Simulation summary

We ran r²SCAN on MgSO4 in Cmcm and found that its ε(0) is 6.4. Measurements on MgSO4 (phase not stated) find a static permittivity of 8.2 (298 K). We ran r2SCAN+rVV10 on Cs$_2$ZnGeCl$_6$ in R3m and found that its cell volume per atom is 26.7 Å³/atom.